Calculated properties

hafnium carbide (Hf₃C₂) [C2/m, No. 12] by SCAN+rVV10 → density of states within about 0.4 eV of the Fermi level 0.445 states/eV per atom
Mo-Co-Al compound MoCo₃Al₂ [P4/mmm, No. 123], point defect In(Al), 25% In by hybrid DFT (HSE06) → density of states within about 0.4 eV of the Fermi level 0.279 states/eV per atom
Hf5ZnSb3 [P63/mcm] by N12 → density of states within about 0.4 eV of the Fermi level 0.472 states/eV per atom
ZrTiSe4 [P2/m], Rh substituting for Ti, 12.5% Rh by HSE06+D3(BJ) → density of states within about 0.4 eV of the Fermi level 0.114 states/eV per atom
Pd5Au2Cu [I4/mmm] by DFT (LDA) → density of states within about 0.4 eV of the Fermi level 1.117 states/eV per atom
Ta₂Nb₄CN₅ [Pmm2, No. 25], point defect W(Ta) (next to 6 N), 1 in 8 by r2SCAN+SOC → density of states within about 0.4 eV of the Fermi level 0.248 states/eV per atom
Nb2Ru [I4/mmm] by hybrid DFT (HSE06) → density of states within about 0.4 eV of the Fermi level 0.625 states/eV per atom
TiIr4Zn2Ga [P4/mmm], Mo substituting for Ti, 1 in 4 by vdW-DF2 → density of states within about 0.4 eV of the Fermi level 0.360 states/eV per atom
La-Y-Mg compound LaYMg₆ [P4/mmm, No. 123] by DFT-PBEsol → density of states within about 0.4 eV of the Fermi level 0.494 states/eV per atom, shear modulus (Hill average) 27.00 GPa, Young's modulus (Hill average) 66.23 GPa, elastic constant C11 87.29 GPa, elastic constant C12 4.40 GPa, elastic constant C13 30.43 GPa
cobalt aluminum silicide (Co₂Al₂Si) [P3̄m1, No. 164], point defect Cd(Al), 1 in 12 by DFT (r2SCAN) → density of states within about 0.4 eV of the Fermi level 0.583 states/eV per atom
Ti4SiN3 [P63/mmc], Sn substituting for Si, 25% Sn by DFT (r2SCAN) → density of states within about 0.4 eV of the Fermi level 0.466 states/eV per atom
Ba8Bi5Te [I-4], P substituting for Bi (site 2 of 2), 1 in 10 by hybrid DFT (HSE06) → density of states within about 0.4 eV of the Fermi level 0.585 states/eV per atom
epsilon-Fe₅Al₈, point defect Os(Fe) (13-fold site), 1 in 10 by MS-PBEl → density of states within about 0.4 eV of the Fermi level 0.363 states/eV per atom, spin polarisation near the Fermi level -39.18 %, largest spin moment on one atom 2.282 μB
Sc2Pt5Ge [Pbam], Au substituting for Pt (site 2 of 3), 10% Au by optB88-vdW → density of states within about 0.4 eV of the Fermi level 0.472 states/eV per atom
Ti₅NbC₃N₃ [P3m1, No. 156] by r2SCAN+D3(BJ)-ATM → density of states within about 0.4 eV of the Fermi level 0.330 states/eV per atom
Mg-In-Y-Zn compound Mg₂InY₃Zn₃ [Amm2, No. 38] by DFT (r2SCAN) → density of states within about 0.4 eV of the Fermi level 0.578 states/eV per atom, energy of mixing from MgYZn and InYZn in the P-62m structure -27.45 meV/atom